Task: estimate the DFT (r2SCAN) result for the (100) surface of BiCu8In7Se8S8 (C2).
Answer: surface energy 0.43 J m⁻²

Task: estimate the DFT (r2SCAN) result for the (011) surface of NdFe5Ga7 (Imm2).
Answer: surface energy 1.57 J m⁻²